Relaxed structures from a DFT study of W(NtBu)2(NMe2)2 adsorbed on fluorinated rutile TiO2(110), with 5.2 terminal F and 5.2 bridging F per nm²

They can include metastable forms and reference structures, such as a clean host or a free molecule. Learned potentials proposed many of the starting structures, and made any amorphous part.

A slab (C12F16H46N4O96Ti48W), relaxed in r2SCAN+rVV10 with the first 72 atoms held:
223
Lattice="13.4659 0 0 -6.2412 11.3637 0 0 0 35" pbc="T T F"
H 0.753 0.41 5
H 3.339 1.83 5
H 5.926 3.251 5
H 8.512 4.671 5
H -2.368 6.092 5
H 0.219 7.512 5
H 2.805 8.933 5
H 5.391 10.353 5
H 6.344 0.696 5.433
O 2.668 1.247 5.391
H 8.93 2.116 5.433
O 5.254 2.667 5.391
H 11.517 3.537 5.433
O 7.84 4.088 5.391
H 0.637 4.957 5.433
O 10.427 5.508 5.391
H 3.223 6.378 5.433
O -0.453 6.929 5.391
H 5.81 7.798 5.433
O 2.134 8.349 5.391
H 8.396 9.219 5.433
O 4.72 9.77 5.391
H -2.483 10.639 5.433
O 7.306 11.19 5.391
O 6.733 0 6.001
O 9.319 1.421 6.001
O -1.56 2.841 6.001
O 1.026 4.261 6.001
O 3.612 5.682 6.001
O 6.199 7.102 6.001
O -4.681 8.523 6.001
O -2.095 9.943 6.001
Ti 0 0 7.27
O 11.562 0.402 7.27
Ti 8.026 0.71 7.27
O 4.49 1.019 7.27
Ti 2.586 1.42 7.27
O 0.682 1.822 7.27
Ti 10.612 2.131 7.27
O 7.077 2.439 7.27
Ti 5.173 2.841 7.27
O 3.269 3.243 7.27
Ti -0.267 3.551 7.27
O 9.663 3.86 7.27
Ti 7.759 4.261 7.27
O 5.855 4.663 7.27
Ti 2.319 4.972 7.27
O -1.217 5.28 7.27
Ti -3.121 5.682 7.27
O 8.441 6.084 7.27
Ti 4.905 6.392 7.27
O 1.37 6.7 7.27
Ti -0.534 7.102 7.27
O -2.438 7.504 7.27
Ti 7.492 7.813 7.27
O 3.956 8.121 7.27
Ti 2.052 8.523 7.27
O 0.148 8.925 7.27
Ti -3.388 9.233 7.27
O 6.542 9.541 7.27
Ti 4.638 9.943 7.27
O 2.735 10.345 7.27
Ti -0.801 10.654 7.27
O -4.337 10.962 7.27
O 6.733 0 8.538
O 9.319 1.421 8.538
O -1.56 2.841 8.538
O 1.026 4.261 8.538
O 3.612 5.682 8.538
O 6.199 7.102 8.538
O -4.681 8.523 8.538
O -2.095 9.943 8.538
O 2.607 1.409 9.29
O 5.194 2.829 9.291
O 7.78 4.25 9.291
O -3.1 5.671 9.291
O -0.512 7.091 9.29
O 2.074 8.512 9.29
O 4.66 9.932 9.29
O -6.22 11.352 9.289
O 4.849 0.376 10.547
O 11.226 1.022 10.534
Ti 9.322 1.405 10.485
O 7.436 1.796 10.549
O 0.346 2.442 10.534
Ti 11.908 2.824 10.481
O 10.021 3.216 10.546
O 2.935 3.864 10.533
Ti 1.03 4.245 10.478
O -0.858 4.636 10.547
O 5.52 5.284 10.534
Ti 3.618 5.667 10.48
O 1.729 6.058 10.547
O 8.106 6.704 10.535
Ti 6.202 7.088 10.484
O 4.316 7.479 10.546
O -2.773 8.124 10.535
Ti 8.789 8.507 10.483
O 6.901 8.898 10.548
O -0.186 9.546 10.534
Ti -2.09 9.926 10.483
O -3.978 10.319 10.547
O 2.399 10.966 10.536
Ti 0.496 11.348 10.483
Ti 1.261 0.672 10.566
Ti 3.851 2.095 10.571
Ti 6.435 3.515 10.577
Ti 9.017 4.934 10.576
Ti -1.863 6.352 10.575
Ti 0.723 7.772 10.573
Ti 3.307 9.193 10.578
Ti 5.893 10.613 10.57
O 2.6 1.417 11.83
O 5.186 2.835 11.834
O 7.771 4.255 11.834
O -3.108 5.676 11.833
O -0.521 7.098 11.832
O 2.066 8.518 11.833
O 4.652 9.94 11.833
O -6.226 11.356 11.83
O 9.335 1.408 12.528
O 11.912 2.825 12.521
O 1.041 4.25 12.514
O 3.634 5.673 12.52
O 6.213 7.087 12.526
O -4.666 8.508 12.522
O -2.077 9.93 12.521
O 0.508 11.352 12.525
Ti 8.004 0.762 13.71
Ti 10.586 2.186 13.714
Ti -0.292 3.6 13.688
Ti 2.3 5.029 13.684
Ti 4.888 6.447 13.713
Ti 7.472 7.865 13.706
Ti -3.41 9.287 13.702
Ti -0.82 10.703 13.704
O 11.564 0.421 13.821
O 4.517 0.979 13.793
O 0.677 1.842 13.793
O 7.104 2.4 13.789
O 3.268 3.264 13.806
O 9.693 3.82 13.787
O 5.853 4.681 13.816
O -1.185 5.241 13.776
O 8.441 6.101 13.814
O 1.402 6.662 13.778
O -2.437 7.521 13.813
O 3.987 8.082 13.785
O 0.148 8.942 13.813
O 6.572 9.502 13.779
O 2.734 10.364 13.815
O -4.298 10.924 13.778
Ti -0.016 0.042 13.874
Ti 2.57 1.465 13.88
Ti 5.158 2.88 13.898
Ti 7.742 4.304 13.905
Ti -3.135 5.724 13.901
Ti -0.55 7.141 13.895
Ti 2.037 8.564 13.901
Ti 4.624 9.984 13.898
F 9.33 1.415 15.033
F -1.541 2.845 15.024
F 1.038 4.253 15.012
F 3.617 5.673 15.025
F 6.211 7.099 15.03
F -4.67 8.515 15.023
F -2.076 9.928 15.019
F 0.503 11.356 15.029
F -6.172 11.315 15.645
F 2.588 1.401 15.655
F 5.191 2.801 15.668
F 7.794 4.214 15.666
F -3.075 5.632 15.664
F -0.491 7.043 15.662
F 2.087 8.472 15.665
F 4.677 9.893 15.664
H 2.729 3.823 16.724
H 11.849 1.051 16.91
H -4.045 10.471 16.859
H 4.366 0.504 17.019
H 0.364 4.514 17.202
H -3.1 9.049 17.358
H 10.286 0.542 17.567
H -0.986 10.437 17.576
C -3.691 9.895 17.714
C 11.209 1.081 17.79
C 2.857 3.712 17.805
H 6.653 10.286 17.751
C -1.595 11.285 17.896
H 10.965 2.121 18.018
H 3.623 2.959 17.974
H 3.19 4.679 18.2
C 0.558 4.32 18.262
H -4.559 9.513 18.253
N 1.6 3.319 18.415
H 5.109 9.763 18.432
H 5.247 0.553 18.553
C 6.021 10.327 18.637
C -2.847 10.784 18.628
H -0.367 3.987 18.73
H 0.872 5.269 18.713
C 11.923 0.416 18.976
N 2.63 0.566 19.041
N -0.347 1.16 19.256
W 1.331 1.68 19.47
H 6.547 9.859 19.473
H -1.849 9.133 19.604
C -2.438 10.007 19.887
H 3.86 11.295 20.039
C 11.028 0.477 20.221
H -3.324 9.672 20.431
H 10.779 1.512 20.463
H -1.836 10.633 20.548
H 11.536 0.028 21.078
H 3.618 1.766 21.388
N 1.541 2.054 21.393
H -0.495 2.401 21.754
C 2.821 2.04 22.075
C 0.455 2.418 22.282
H 3.043 3.026 22.502
H 0.615 3.421 22.699
H 2.806 1.318 22.902
H 0.401 1.717 23.126

A slab (C12F16H46N4O96Ti48W), relaxed in r2SCAN+rVV10 with the first 72 atoms held:
223
Lattice="13.4659 0 0 -6.2412 11.3637 0 0 0 35" pbc="T T F"
H 0.753 0.41 5
H 3.339 1.83 5
H 5.926 3.251 5
H 8.512 4.671 5
H -2.368 6.092 5
H 0.219 7.512 5
H 2.805 8.933 5
H 5.391 10.353 5
H 6.344 0.696 5.433
O 2.668 1.247 5.391
H 8.93 2.116 5.433
O 5.254 2.667 5.391
H 11.517 3.537 5.433
O 7.84 4.088 5.391
H 0.637 4.957 5.433
O 10.427 5.508 5.391
H 3.223 6.378 5.433
O -0.453 6.929 5.391
H 5.81 7.798 5.433
O 2.134 8.349 5.391
H 8.396 9.219 5.433
O 4.72 9.77 5.391
H -2.483 10.639 5.433
O 7.306 11.19 5.391
O 6.733 0 6.001
O 9.319 1.421 6.001
O -1.56 2.841 6.001
O 1.026 4.261 6.001
O 3.612 5.682 6.001
O 6.199 7.102 6.001
O -4.681 8.523 6.001
O -2.095 9.943 6.001
Ti 0 0 7.27
O 11.562 0.402 7.27
Ti 8.026 0.71 7.27
O 4.49 1.019 7.27
Ti 2.586 1.42 7.27
O 0.682 1.822 7.27
Ti 10.612 2.131 7.27
O 7.077 2.439 7.27
Ti 5.173 2.841 7.27
O 3.269 3.243 7.27
Ti -0.267 3.551 7.27
O 9.663 3.86 7.27
Ti 7.759 4.261 7.27
O 5.855 4.663 7.27
Ti 2.319 4.972 7.27
O -1.217 5.28 7.27
Ti -3.121 5.682 7.27
O 8.441 6.084 7.27
Ti 4.905 6.392 7.27
O 1.37 6.7 7.27
Ti -0.534 7.102 7.27
O -2.438 7.504 7.27
Ti 7.492 7.813 7.27
O 3.956 8.121 7.27
Ti 2.052 8.523 7.27
O 0.148 8.925 7.27
Ti -3.388 9.233 7.27
O 6.542 9.541 7.27
Ti 4.638 9.943 7.27
O 2.735 10.345 7.27
Ti -0.801 10.654 7.27
O -4.337 10.962 7.27
O 6.733 0 8.538
O 9.319 1.421 8.538
O -1.56 2.841 8.538
O 1.026 4.261 8.538
O 3.612 5.682 8.538
O 6.199 7.102 8.538
O -4.681 8.523 8.538
O -2.095 9.943 8.538
O 2.607 1.409 9.29
O 5.194 2.829 9.29
O 7.781 4.25 9.29
O -3.099 5.67 9.29
O -0.512 7.092 9.289
O 2.073 8.51 9.29
O 4.659 9.932 9.291
O -6.221 11.351 9.291
O 4.849 0.375 10.547
O 11.226 1.021 10.535
Ti 9.322 1.405 10.483
O 7.435 1.796 10.546
O 0.347 2.442 10.534
Ti 11.91 2.824 10.483
O 10.023 3.216 10.548
O 2.933 3.863 10.534
Ti 1.029 4.245 10.482
O -0.858 4.636 10.546
O 5.521 5.284 10.534
Ti 3.617 5.665 10.48
O 1.729 6.057 10.547
O 8.106 6.704 10.535
Ti 6.203 7.087 10.482
O 4.315 7.478 10.547
O -2.773 8.124 10.535
Ti 8.789 8.506 10.484
O 6.901 8.898 10.547
O -0.187 9.544 10.535
Ti -2.091 9.927 10.482
O -3.98 10.318 10.547
O 2.4 10.965 10.534
Ti 0.496 11.347 10.483
Ti 1.26 0.672 10.578
Ti 3.844 2.091 10.573
Ti 6.429 3.511 10.575
Ti 9.014 4.931 10.576
Ti -1.868 6.35 10.574
Ti 0.725 7.773 10.563
Ti 3.316 9.197 10.572
Ti 5.902 10.618 10.573
O 2.599 1.413 11.831
O 5.186 2.836 11.831
O 7.773 4.255 11.833
O -3.107 5.679 11.833
O -0.518 7.093 11.831
O 2.066 8.52 11.832
O 4.652 9.934 11.835
O -6.229 11.358 11.833
O 9.332 1.408 12.522
O -1.543 2.826 12.523
O 1.038 4.246 12.522
O 3.63 5.669 12.518
O 6.217 7.092 12.524
O -4.668 8.508 12.526
O -2.085 9.931 12.521
O 0.508 11.353 12.521
Ti 8.003 0.764 13.706
Ti 10.592 2.182 13.701
Ti -0.291 3.603 13.71
Ti 2.298 5.02 13.693
Ti 4.889 6.441 13.696
Ti 7.472 7.865 13.713
Ti -3.41 9.285 13.706
Ti -0.825 10.708 13.7
O 11.559 0.417 13.812
O 4.521 0.982 13.781
O 0.68 1.839 13.813
O 7.106 2.399 13.786
O 3.266 3.26 13.805
O 9.696 3.823 13.783
O 5.857 4.682 13.806
O -1.187 5.239 13.78
O 8.441 6.101 13.817
O 1.408 6.662 13.783
O -2.437 7.523 13.812
O 3.982 8.078 13.792
O 0.142 8.942 13.8
O 6.572 9.502 13.788
O 2.735 10.366 13.811
O -4.31 10.923 13.786
Ti -0.015 0.041 13.905
Ti 2.57 1.461 13.9
Ti 5.156 2.882 13.898
Ti 7.745 4.302 13.901
Ti -3.136 5.721 13.903
Ti -0.551 7.145 13.874
Ti 2.034 8.567 13.877
Ti 4.624 9.984 13.891
F 9.335 1.421 15.02
F -1.55 2.834 15.027
F 1.04 4.253 15.027
F 3.636 5.658 15.018
F 6.207 7.094 15.031
F -4.667 8.516 15.031
F -2.084 9.942 15.022
F 0.496 11.355 15.021
F -0.478 7.045 15.647
F 2.624 1.379 15.663
F 5.201 2.807 15.662
F 7.794 4.209 15.664
F -3.078 5.641 15.668
F 2.059 8.497 15.656
F 4.668 9.888 15.664
F -6.214 11.318 15.668
H 1.724 6.234 16.659
H 3.99 7.608 16.766
H 2.473 10.804 16.889
H -0.832 9.044 17.212
H 8.346 1.11 17.375
H 2.645 5.035 17.59
C 8.266 0.061 17.667
C 2.01 5.924 17.67
H 4.616 6.279 17.764
H -1.412 6.621 17.812
C 4.057 7.221 17.789
H -2.431 9.478 17.844
H 0.971 11.163 17.752
C -1.379 9.347 18.106
H 4.684 10.903 18.07
H 1.1 5.68 18.213
N 2.725 7.004 18.324
H 4.6 7.952 18.386
H -0.987 10.305 18.452
H 10.604 1.204 18.573
H -2.934 7.106 18.56
C -1.867 6.965 18.74
C 10.476 0.155 18.85
C 2.745 11.191 18.996
C -1.228 8.283 19.196
N 2.613 9.808 19.364
H -1.741 6.196 19.505
N 0.167 8.044 19.451
W 1.91 8.212 19.647
H 8.451 1.743 19.849
H 4.763 11.34 19.79
C 8.353 0.685 20.099
H 7.292 0.445 20.199
H -2.941 8.951 20.337
C -1.878 8.763 20.5
H -1.407 9.687 20.84
H 8.844 0.502 21.056
H -1.771 8.008 21.281
N 2.357 7.7 21.501
H 0.748 6.368 21.691
H 4.032 8.951 21.653
C 3.493 8.213 22.242
C 1.598 6.729 22.266
H 2.229 5.874 22.541
H 4.18 7.401 22.511
H 1.228 7.179 23.196
H 3.158 8.682 23.177

A slab (C12F16H46N4O96Ti48W), relaxed in r2SCAN+rVV10 with the first 72 atoms held:
223
Lattice="13.4659 0 0 -6.2412 11.3637 0 0 0 35" pbc="T T F"
H 0.753 0.41 5
H 3.339 1.83 5
H 5.926 3.251 5
H 8.512 4.671 5
H -2.368 6.092 5
H 0.219 7.512 5
H 2.805 8.933 5
H 5.391 10.353 5
H 6.344 0.696 5.433
O 2.668 1.247 5.391
H 8.93 2.116 5.433
O 5.254 2.667 5.391
H 11.517 3.537 5.433
O 7.84 4.088 5.391
H 0.637 4.957 5.433
O 10.427 5.508 5.391
H 3.223 6.378 5.433
O -0.453 6.929 5.391
H 5.81 7.798 5.433
O 2.134 8.349 5.391
H 8.396 9.219 5.433
O 4.72 9.77 5.391
H -2.483 10.639 5.433
O 7.306 11.19 5.391
O 6.733 0 6.001
O 9.319 1.421 6.001
O -1.56 2.841 6.001
O 1.026 4.261 6.001
O 3.612 5.682 6.001
O 6.199 7.102 6.001
O -4.681 8.523 6.001
O -2.095 9.943 6.001
Ti 0 0 7.27
O 11.562 0.402 7.27
Ti 8.026 0.71 7.27
O 4.49 1.019 7.27
Ti 2.586 1.42 7.27
O 0.682 1.822 7.27
Ti 10.612 2.131 7.27
O 7.077 2.439 7.27
Ti 5.173 2.841 7.27
O 3.269 3.243 7.27
Ti -0.267 3.551 7.27
O 9.663 3.86 7.27
Ti 7.759 4.261 7.27
O 5.855 4.663 7.27
Ti 2.319 4.972 7.27
O -1.217 5.28 7.27
Ti -3.121 5.682 7.27
O 8.441 6.084 7.27
Ti 4.905 6.392 7.27
O 1.37 6.7 7.27
Ti -0.534 7.102 7.27
O -2.438 7.504 7.27
Ti 7.492 7.813 7.27
O 3.956 8.121 7.27
Ti 2.052 8.523 7.27
O 0.148 8.925 7.27
Ti -3.388 9.233 7.27
O 6.542 9.541 7.27
Ti 4.638 9.943 7.27
O 2.735 10.345 7.27
Ti -0.801 10.654 7.27
O -4.337 10.962 7.27
O 6.733 0 8.538
O 9.319 1.421 8.538
O -1.56 2.841 8.538
O 1.026 4.261 8.538
O 3.612 5.682 8.538
O 6.199 7.102 8.538
O -4.681 8.523 8.538
O -2.095 9.943 8.538
O 2.607 1.41 9.291
O 5.193 2.831 9.289
O 7.78 4.251 9.29
O -3.101 5.672 9.293
O -0.514 7.093 9.293
O 2.072 8.513 9.292
O 4.659 9.934 9.292
O -6.221 11.354 9.293
O 4.848 0.375 10.546
O 11.228 1.023 10.538
Ti 9.322 1.407 10.479
O 7.435 1.797 10.544
O 0.348 2.443 10.537
Ti 11.911 2.828 10.478
O 10.022 3.217 10.546
O 2.934 3.863 10.537
Ti 1.031 4.247 10.482
O -0.857 4.638 10.545
O 5.52 5.284 10.538
Ti 3.615 5.668 10.483
O 1.728 6.058 10.546
O 8.106 6.704 10.538
Ti 6.202 7.089 10.482
O 4.314 7.479 10.546
O -2.774 8.124 10.537
Ti 8.788 8.508 10.483
O 6.901 8.899 10.547
O -0.188 9.545 10.538
Ti -2.092 9.928 10.478
O -3.979 10.319 10.545
O 2.399 10.966 10.535
Ti 0.495 11.35 10.479
Ti 1.256 0.67 10.578
Ti 3.842 2.09 10.571
Ti 6.433 3.515 10.564
Ti 9.025 4.937 10.57
Ti -1.857 6.356 10.578
Ti 0.725 7.775 10.574
Ti 3.311 9.196 10.574
Ti 5.897 10.616 10.574
O 2.603 1.409 11.834
O 5.19 2.83 11.829
O 7.776 4.253 11.831
O -3.103 5.669 11.835
O -0.519 7.092 11.835
O 2.068 8.513 11.835
O 4.654 9.933 11.835
O -6.225 11.354 11.835
O 9.333 1.407 12.518
O -1.54 2.833 12.521
O 1.041 4.251 12.526
O 3.623 5.672 12.525
O 6.213 7.094 12.525
O -4.667 8.512 12.526
O -2.087 9.927 12.521
O 0.508 11.352 12.518
Ti 8.077 0.63 13.704
Ti 10.666 2.052 13.683
Ti -0.215 3.482 13.71
Ti 2.37 4.897 13.709
Ti 4.958 6.308 13.707
Ti 7.539 7.735 13.707
Ti -3.346 9.158 13.712
Ti -0.755 10.574 13.683
O 11.563 0.42 13.778
O 4.522 0.976 13.81
O 0.686 1.841 13.787
O 7.112 2.398 13.801
O 3.268 3.258 13.783
O 9.694 3.817 13.816
O 5.852 4.681 13.765
O -1.185 5.241 13.818
O 8.446 6.103 13.78
O 1.4 6.662 13.818
O -2.441 7.519 13.79
O 3.985 8.083 13.818
O 0.147 8.942 13.779
O 6.572 9.502 13.818
O 2.734 10.363 13.779
O -4.307 10.922 13.818
Ti 2.625 1.361 13.896
Ti 5.216 2.772 13.871
Ti 7.804 4.192 13.873
Ti -3.081 5.623 13.899
Ti -0.494 7.041 13.903
Ti 2.095 8.456 13.895
Ti 4.682 9.874 13.894
Ti -6.201 11.302 13.902
F 9.339 1.399 15.023
F -1.54 2.815 15.024
F 1.045 4.245 15.031
F 3.634 5.662 15.031
F 6.217 7.08 15.03
F -4.665 8.505 15.031
F -2.07 9.923 15.025
F 0.509 11.346 15.022
F 5.185 2.882 15.64
F 7.719 4.309 15.643
F -0.018 0.037 15.667
F 2.595 1.443 15.666
F -3.128 5.694 15.668
F -0.54 7.146 15.667
F 2.036 8.573 15.663
F 4.62 9.992 15.662
H 4.785 0.262 16.659
H 10.215 3.147 16.651
H 10.609 0.761 17.178
H 5.869 5.127 17.169
H 0.318 9.967 17.158
C 9.786 3.28 17.647
H 9.023 4.048 17.597
C 4.911 0.657 17.67
H 4.667 1.713 17.662
H 4.426 4.306 17.768
C 5.205 5.024 18.028
N 6.265 0.442 18.138
N 9.235 2.033 18.135
C 10.219 0.967 18.18
H 4.737 5.989 18.234
C 0.391 10.401 18.161
H 4.203 0.118 18.314
H 10.602 3.612 18.305
H 1.414 10.265 18.514
H 9.788 0.045 18.572
H 11.064 1.255 18.82
H 7.732 5.753 18.757
H -0.282 9.841 18.823
N 6.643 3.31 18.92
W 7.465 1.771 18.966
C 5.995 4.553 19.254
C 7.074 5.582 19.61
H 6.61 6.532 19.88
H 4.314 3.566 20.198
C 5.056 4.329 20.441
H 7.674 5.231 20.451
N 7.805 1.139 20.599
H 4.534 5.255 20.69
H 5.618 3.999 21.317
H 9.814 0.131 22.045
C 7.848 1.045 22.025
H 2.237 10.335 21.996
H -0.163 11.156 22.103
H 5.745 1.525 22.25
H 9.32 2.623 22.232
H 7.644 3.181 22.328
C 2.57 11.283 22.421
C 6.434 0.729 22.535
C 8.327 2.379 22.611
H 2.619 11.181 23.507
H 6.437 0.636 23.623
H 8.373 2.323 23.701

A slab (C12F16H46N4O96Ti48W), relaxed in r2SCAN+rVV10 with the first 72 atoms held:
223
Lattice="13.4659 0 0 -6.2412 11.3637 0 0 0 35" pbc="T T F"
H 0.753 0.41 5
H 3.339 1.83 5
H 5.926 3.251 5
H 8.512 4.671 5
H -2.368 6.092 5
H 0.219 7.512 5
H 2.805 8.933 5
H 5.391 10.353 5
H 6.344 0.696 5.433
O 2.668 1.247 5.391
H 8.93 2.116 5.433
O 5.254 2.667 5.391
H 11.517 3.537 5.433
O 7.84 4.088 5.391
H 0.637 4.957 5.433
O 10.427 5.508 5.391
H 3.223 6.378 5.433
O -0.453 6.929 5.391
H 5.81 7.798 5.433
O 2.134 8.349 5.391
H 8.396 9.219 5.433
O 4.72 9.77 5.391
H -2.483 10.639 5.433
O 7.306 11.19 5.391
O 6.733 0 6.001
O 9.319 1.421 6.001
O -1.56 2.841 6.001
O 1.026 4.261 6.001
O 3.612 5.682 6.001
O 6.199 7.102 6.001
O -4.681 8.523 6.001
O -2.095 9.943 6.001
Ti 0 0 7.27
O 11.562 0.402 7.27
Ti 8.026 0.71 7.27
O 4.49 1.019 7.27
Ti 2.586 1.42 7.27
O 0.682 1.822 7.27
Ti 10.612 2.131 7.27
O 7.077 2.439 7.27
Ti 5.173 2.841 7.27
O 3.269 3.243 7.27
Ti -0.267 3.551 7.27
O 9.663 3.86 7.27
Ti 7.759 4.261 7.27
O 5.855 4.663 7.27
Ti 2.319 4.972 7.27
O -1.217 5.28 7.27
Ti -3.121 5.682 7.27
O 8.441 6.084 7.27
Ti 4.905 6.392 7.27
O 1.37 6.7 7.27
Ti -0.534 7.102 7.27
O -2.438 7.504 7.27
Ti 7.492 7.813 7.27
O 3.956 8.121 7.27
Ti 2.052 8.523 7.27
O 0.148 8.925 7.27
Ti -3.388 9.233 7.27
O 6.542 9.541 7.27
Ti 4.638 9.943 7.27
O 2.735 10.345 7.27
Ti -0.801 10.654 7.27
O -4.337 10.962 7.27
O 6.733 0 8.538
O 9.319 1.421 8.538
O -1.56 2.841 8.538
O 1.026 4.261 8.538
O 3.612 5.682 8.538
O 6.199 7.102 8.538
O -4.681 8.523 8.538
O -2.095 9.943 8.538
O 2.598 1.407 9.305
O 5.186 2.825 9.303
O 7.772 4.247 9.3
O -3.105 5.67 9.296
O -0.514 7.091 9.297
O 2.075 8.514 9.3
O 4.662 9.936 9.306
O -6.218 11.353 9.307
O 4.852 0.381 10.547
Ti 1.326 0.713 10.517
O 11.228 1.021 10.536
Ti 9.33 1.415 10.478
O 0.351 2.442 10.539
Ti -1.548 2.829 10.474
O 10.021 3.219 10.546
O 2.935 3.859 10.536
Ti 1.039 4.256 10.472
O -0.859 4.639 10.547
O 5.525 5.284 10.536
Ti 3.633 5.664 10.475
O 1.735 6.062 10.546
O 8.104 6.702 10.534
Ti 6.209 7.097 10.474
O 4.313 7.479 10.548
O -2.768 8.126 10.535
Ti -4.666 8.513 10.472
O 6.903 8.905 10.548
O -0.183 9.546 10.534
Ti -2.081 9.941 10.473
O -3.98 10.323 10.55
O 2.405 10.966 10.539
Ti 0.511 11.348 10.478
O 7.435 1.798 10.552
Ti 3.961 2.154 10.57
Ti 6.533 3.566 10.601
Ti 9.101 4.983 10.562
Ti -1.79 6.397 10.588
Ti 0.788 7.805 10.559
Ti 3.356 9.216 10.608
Ti 5.921 10.631 10.566
O 5.176 2.839 11.849
O 7.772 4.25 11.842
O -3.112 5.677 11.831
O -0.514 7.095 11.83
O 2.068 8.521 11.84
O 4.662 9.932 11.849
O 0.006 0.008 11.864
O 2.603 1.394 11.861
O 9.33 1.405 12.528
O 11.91 2.817 12.512
O 1.049 4.256 12.501
O 3.642 5.66 12.523
O 6.2 7.096 12.523
O 8.795 8.5 12.501
O -2.067 9.941 12.512
O 0.514 11.352 12.528
Ti 8.043 0.697 13.717
Ti 10.622 2.116 13.71
Ti -0.23 3.491 13.673
Ti 2.318 4.994 13.683
Ti 4.923 6.377 13.724
Ti 7.531 7.751 13.684
Ti -3.375 9.237 13.67
Ti -0.767 10.621 13.711
O 11.56 0.415 13.825
O 4.524 0.986 13.817
Ti 2.632 1.409 13.787
O 0.704 1.866 13.777
O 7.1 2.399 13.823
O 9.694 3.817 13.808
O 5.851 4.68 13.824
O -1.196 5.246 13.787
O 8.43 6.096 13.787
O 1.412 6.665 13.784
O -2.426 7.52 13.788
O 3.99 8.083 13.822
O 0.149 8.946 13.808
O 2.742 10.364 13.827
O -4.329 10.893 13.775
Ti 7.237 11.331 13.788
Ti 5.182 2.832 13.936
O 3.248 3.233 13.858
Ti 7.778 4.235 13.917
Ti -3.075 5.658 13.895
Ti -0.537 7.081 13.896
Ti 2.075 8.518 13.917
O 6.592 9.527 13.858
Ti 4.665 9.932 13.94
F 9.336 1.414 15.042
F -1.537 2.834 15.015
F 1.005 4.292 14.984
F 3.615 5.664 15.035
F 6.224 7.098 15.035
F -4.633 8.471 14.984
F -2.089 9.933 15.015
F 0.503 11.352 15.042
F 0.077 0.23 15.696
F 2.543 1.17 15.69
F 5.175 2.827 15.711
F 7.781 4.267 15.684
F -3.127 5.702 15.668
F -0.498 7.069 15.669
F 2.057 8.495 15.683
F 4.665 9.933 15.714
H 3.003 3.245 16.936
H 6.81 9.533 16.941
H -0.363 4.272 16.97
H 1.875 4.627 17.036
H 7.917 8.133 17.021
H -3.308 8.441 16.978
N 1.01 2.74 17.373
C 7.678 9.109 17.446
N -4.651 10.003 17.369
H -1.078 2.736 17.522
C 2.133 3.651 17.451
H -2.564 9.973 17.505
W 1.313 0.692 17.571
C -0.237 3.414 17.641
C -3.415 9.31 17.638
H 5.351 1.14 18.286
H 10.747 0.224 18.516
H 2.411 3.821 18.501
H 7.404 8.934 18.496
N -0.086 0.49 18.619
N 2.732 0.888 18.589
H 4.705 2.736 18.659
H -0.248 3.82 18.664
H -3.404 8.919 18.667
H 5.189 9.997 18.844
C 4.929 1.756 19.081
C 4.99 10.976 19.278
H -1.678 10.479 19.569
C 3.665 1.1 19.653
H 11.627 2.261 19.711
C 12.53 0.279 19.751
H 5.676 1.879 19.867
H 4.305 10.852 20.119
H 2.736 2.954 20.32
C -2.214 11.107 20.279
C 12.209 1.64 20.389
H 7.28 9.8 20.357
H -3.112 10.583 20.608
C 3.031 1.989 20.731
H -0.338 2.167 20.652
C 7.008 10.765 20.784
H -5.549 11.255 21.133
H -1.569 11.278 21.143
H 2.147 1.509 21.152
H 11.625 1.476 21.297
H 3.749 2.165 21.535
H 6.354 10.589 21.641
